Computed values

- β-Ga2O3 (space group C2/m) doped with 6.3×10²⁰ cm⁻³ Sn substituting for 1.67% of the Ga, periodic array of neutral dopants, site beside 6 O, at the undoped r2SCAN lattice, site symmetry m, no spin-orbit coupling: LAK on r²SCAN geometries (remark: not checked against measurements) Fermi level position above the CBM 0.812 eV
- β-Ga2O3:Cl (C2/m) with [Cl] = 3.2×10²¹ cm⁻³ (5.56% of the O sites), periodic array of neutral dopants, site beside 3 Ga (1 of them tetrahedral), at the undoped r2SCAN lattice, no spin-orbit coupling: HSE06 on r²SCAN geometries (remark: not checked against measurements) EF relative to the CB edge (undoped host, equal number of excess electrons, jellium countercharge) 2.039 eV
- crystalline InAs (F-43m) containing 6.25 Si_In impurities per hundred In sites (1.1×10²¹ cm⁻³), periodic array of neutral dopants, at the undoped r2SCAN+rVV10 lattice, no spin-orbit coupling: LAK on r²SCAN geometries (remark: not checked against measurements; the sampled k-points may miss some valleys) EF relative to the CB edge (undoped host, equal number of excess electrons, jellium countercharge) 1.318 eV
- I-doped ZnO (P63mc, 2.78% of O sites substituted, 1.2×10²¹ cm⁻³), periodic array of neutral dopants, at the undoped r2SCAN lattice, no spin-orbit coupling: TASK on r²SCAN geometries (remark: not checked against measurements) EF − EC (rigid-band approximation, undoped host at the same electron concentration) 1.139 eV, rigid-band density of states at the Fermi level of the undoped host at the same electron concentration 2e+21 per eV per cm³
- O-doped GaN (P63mc, 2.78% of N sites substituted, 1.2×10²¹ cm⁻³), periodic array of neutral dopants, at the undoped r2SCAN lattice, no spin-orbit coupling: DFT (r2SCAN) (remark: not checked against measurements) EF relative to the CB edge (undoped host, equal number of excess electrons, jellium countercharge) 1.343 eV
- GaN:Te (P6₃mc) with [Te] = 6.1×10²⁰ cm⁻³ (1.39% of N sites), periodic array of neutral dopants, at the undoped r2SCAN lattice, no spin-orbit coupling: LAK on r²SCAN geometries (remark: not checked against measurements) EF − EC (rigid-band approximation, undoped host at the same electron concentration) 0.929 eV, rigid-band density of states at the Fermi level of the undoped host at the same electron concentration 1.3e+21 per eV per cm³
- heavily antimony-doped 3C-SiC (F-43m, doping concentration 1.8×10²¹ cm⁻³, 3.7% Si-site substitution), periodic array of neutral dopants, at the undoped r2SCAN lattice, no spin-orbit coupling: HSE06 on r²SCAN geometries (remark: not checked against measurements) EF relative to the CB edge (undoped host, equal number of excess electrons, jellium countercharge) 0.745 eV
- GaN:O (P6₃mc) with [O] = 9.2×10²⁰ cm⁻³ (2.08% of N sites), periodic array of neutral dopants, at the undoped r2SCAN lattice, no spin-orbit coupling: TASK on r²SCAN geometries (remark: not checked against measurements) EF relative to the CB edge (undoped host, equal number of excess electrons, jellium countercharge) 1.161 eV
- heavily doped InGaZnO4 (R3m) in which 3.1×10²¹ zirconium atoms per cm³ replace 25% of the gallium atoms, crystal with Ga and Zn in separate layers, periodic array of neutral dopants, at the undoped r2SCAN lattice, no spin-orbit coupling: DFT (r2SCAN) (remark: not checked against measurements) EF − EC (rigid-band approximation, undoped host at the same electron concentration) 1.979 eV, rigid-band density of states at the Fermi level of the undoped host at the same electron concentration 3.4e+21 per eV per cm³
- rhombohedral (R3m) InGaZnO4 in which 6.25% of the In is replaced by Si ([Si] = 7.7×10²⁰ cm⁻³), crystal with Ga and Zn in separate layers, periodic array of neutral dopants, at the undoped r2SCAN lattice, no spin-orbit coupling: LAK on r²SCAN geometries (remark: not checked against measurements) EF − EC (rigid-band approximation, undoped host at the same electron concentration) 0.971 eV, rigid-band density of states at the Fermi level of the undoped host at the same electron concentration 1.5e+21 per eV per cm³
- InP (F-43m) with Te on 6.25% of the P sites (1.2×10²¹ cm⁻³), periodic array of neutral dopants, at the undoped r2SCAN+rVV10 lattice, no spin-orbit coupling: TASK on r²SCAN geometries (remark: not checked against measurements; the sampled k-points may miss some valleys) Fermi level position above the CBM 0.857 eV
- SnO2 (P42/mnm) with F on 1.56% of the O sites (8.6×10²⁰ cm⁻³), periodic array of neutral dopants, at the undoped r2SCAN lattice, no spin-orbit coupling: TASK on r²SCAN geometries (remark: not checked against measurements) Fermi level position above the CBM 1.027 eV
- β-Ga2O3:Ce (C2/m) with [Ce] = 1.6×10²¹ cm⁻³ (4.17% of the Ga sites), periodic array of neutral dopants, site beside 6 O, at the undoped r2SCAN lattice, site symmetry m, no spin-orbit coupling: DFT (r2SCAN) (remark: not checked against measurements; dopant states pin the Fermi level, so the carrier count is an estimate) Fermi level position above the CBM 0.543 eV
- Si3Ge (P-4m2) with Bi on 2.08% of the Si sites (7.5×10²⁰ cm⁻³), ordered alloy, periodic array of neutral dopants, site beside 2 Si and 2 Ge, at the undoped r2SCAN lattice, site symmetry mm2, no spin-orbit coupling: TASK on r²SCAN geometries (remark: not checked against measurements; another form is close in energy, and other methods may prefer it; the sampled k-points may miss some valleys) EF relative to the CB edge (undoped host, equal number of excess electrons, jellium countercharge) 0.466 eV
- rhombohedral (R3m) InGaZnO4 in which 6.25% of the Zn is replaced by Ge ([Ge] = 7.7×10²⁰ cm⁻³), crystal with Ga and Zn in separate layers, periodic array of neutral dopants, at the undoped r2SCAN lattice, no spin-orbit coupling: LAK on r²SCAN geometries (remark: not checked against measurements) Fermi level position above the CBM 1.392 eV
- heavily doped InGaZnO4 (R3m) in which 3.1×10²¹ germanium atoms per cm³ replace 25% of the indium atoms, crystal with Ga and Zn in separate layers, periodic array of neutral dopants, at the undoped r2SCAN lattice, no spin-orbit coupling: TASK on r²SCAN geometries (remark: not checked against measurements) EF − EC (rigid-band approximation, undoped host at the same electron concentration) 1.899 eV, rigid-band density of states at the Fermi level of the undoped host at the same electron concentration 3.3e+21 per eV per cm³
- 3C-SiC (space group F-43m) with 1.56% of the C atoms replaced by N (7.6×10²⁰ cm⁻³), periodic array of neutral dopants, at the undoped r2SCAN lattice, no spin-orbit coupling: DFT (r2SCAN) (remark: not checked against measurements) Fermi level position above the CBM 0.412 eV
- Ti-doped ZnO (P63mc, 2.78% of Zn sites substituted, 1.2×10²¹ cm⁻³), periodic array of neutral dopants, at the undoped r2SCAN lattice, no spin-orbit coupling: TASK on r²SCAN geometries (remark: not checked against measurements; the band is ill-defined, so it's taken as rigid; dopant states pin the Fermi level, so the carrier count is an estimate) Fermi level position above the CBM 1.482 eV
- 3C-SiC (F-43m) with As on 1.56% of the Si sites (7.6×10²⁰ cm⁻³), periodic array of neutral dopants, at the undoped r2SCAN lattice, no spin-orbit coupling: TASK on r²SCAN geometries (remark: not checked against measurements) EF − EC (rigid-band approximation, undoped host at the same electron concentration) 0.450 eV, rigid-band density of states at the Fermi level of the undoped host at the same electron concentration 2.7e+21 per eV per cm³
- Si3Ge in the P-4m2 structure with 2.08% substitution of Si by P (dopant density 7.5×10²⁰ cm⁻³), ordered alloy, periodic array of neutral dopants, site beside 4 Si, at the undoped r2SCAN lattice, site symmetry -42m, no spin-orbit coupling: DFT (r2SCAN) (remark: not checked against measurements; another form is close in energy, and other methods may prefer it; the sampled k-points may miss some valleys) Fermi level position above the CBM 0.361 eV
- Nb-doped In2O3 (Ia-3, 6.25% of In sites substituted, 1.9×10²¹ cm⁻³), periodic array of neutral dopants, site beside 6 O, at the undoped r2SCAN lattice, site symmetry 2, no spin-orbit coupling: DFT (r2SCAN) (remark: not checked against measurements; another form is close in energy, and other methods may prefer it) EF − EC (rigid-band approximation, undoped host at the same electron concentration) 1.691 eV, rigid-band density of states at the Fermi level of the undoped host at the same electron concentration 2.4e+21 per eV per cm³
- Br-doped ZnO (P63mc, 2.78% of O sites substituted, 1.2×10²¹ cm⁻³), periodic array of neutral dopants, at the undoped r2SCAN lattice, no spin-orbit coupling: HSE06 on r²SCAN geometries (remark: not checked against measurements) Fermi level position above the CBM 1.204 eV
- InAs (F-43m) with Te replacing 3.7% of the As atoms (6.6×10²⁰ cm⁻³), periodic array of neutral dopants, at the undoped r2SCAN+rVV10 lattice, no spin-orbit coupling: DFT (r2SCAN) (remark: not checked against measurements; the sampled k-points may miss some valleys) Fermi level position above the CBM 1.320 eV
- rhombohedral (R3m) InGaZnO4 in which 4% of the In is replaced by Sn ([Sn] = 4.9×10²⁰ cm⁻³), crystal with Ga and Zn in separate layers, periodic array of neutral dopants, at the undoped r2SCAN lattice, no spin-orbit coupling: DFT (r2SCAN) (remark: not checked against measurements) Fermi level position above the CBM 0.783 eV